DFT results

Calculations on Ca2Fe3O8 (C2, No. 5) with DFT-HSE06 yield an E_g (HSE06) of 2.03 eV. Calculations on diiron trioxide (C2/m, No. 12) with DFT-HSE06 yield an E_g (HSE06) of 3.16 eV. In experiments on Fe2O3 (α, corundum type, R-3c), the band gap is 2.1 eV. Calculations on MnP2O5F2 (C2, No. 5) with DFT-HSE06 yield an E_g (HSE06) of 6.10 eV. Calculations on Sr3CaTiO6 (R-3c, No. 167) with DFT-HSE06 yield an E_g (HSE06) of 4.65 eV.